DFT results

SrGa2O4 [P21], Sr_Ga center, 2a site at (0.27, 0.34, 0.2) by r2SCAN with HSE06 band edges (remark: further charges may be stable) => no. of unpaired e⁻ (charge 0) 1, no. of unpaired e⁻ (charge -1) 0.00
Bi2S3 [C2/m], (20-1) surface, ending in S over S and 2 Bi by r2SCAN+rVV10 => surface energy γ 0.31 J m⁻²